DFT results

Within r2SCAN, an O atom (bonded to 2 In, 1 Ga and 1 Zn; 3.32 Å from the defect) at interstitial H (charge -1; as a hydroxyl; nearest metals Zn at 2.6 Å, In at 2.7 Å, Ga at 2.7 Å, Zn at 2.8 Å and Ga at 2.9 Å) in InGaZnO4 (amorphous, low density, 4.75 g/cm³) (remark: such values missed their lab check; a learned potential made the glass; metals trap two of the electrons, and in HSE06 such forms are almost never as stable as charge +1; includes a lasting rearrangement of the glass) is found to have a NQCC C_Q for ¹⁷O of -2.21 MHz and an electric field gradient asymmetry parameter of 0.59.